| Crystal | Symmetry | Case | Method | Remark | Result |
|---|---|---|---|---|---|
| hydroxylated α-Al2O3(0001), with 15.3 bridging OH per nm² | - | Hf atom (in a molecule with no bond to the surface; bonded to 4 N) of intact adsorbed Hf(NEtMe)4, coverage 0.73 per nm² | r²SCAN ΔSCF on r²SCAN+rVV10 geometries | not checked against measurements; less sure for a transition metal in a compound | Hf 4f7/2 BE shift (ref. Hf bound to 4 N in gaseous TEMAH) -0.31 eV; Hf 4f7/2 initial-state shift vs. Hf bonded to 4 N in gas-phase Hf(NEtMe)4 0.36 eV; final-state (screening) contribution to the Hf 4f7/2 core-level shift relative to Hf bonded to 4 N in gaseous Hf(NEtMe)4 -0.67 eV |
| TaP | I41md | cleavage on the (001) plane, NbAs-type structure, cut between atomic planes 1.90 Å apart, with Ta outermost on one side and P on the other | r2SCAN meta-GGA | r2SCAN probably overstates the clean faces' magnetism | unrelaxed separation energy at an opening displacement of 0.15 Å 0.155 J/m²; unrelaxed separation energy at an opening displacement of 0.3 Å 0.538 J/m²; unrelaxed separation energy at an opening displacement of 0.45 Å 1.050 J/m²; unrelaxed separation energy at an opening displacement of 0.6 Å 1.623 J/m²; unrelaxed separation energy at an opening displacement of 0.8 Å 2.389 J/m²; unrelaxed separation energy at an opening displacement of 1.05 Å 3.227 J/m² |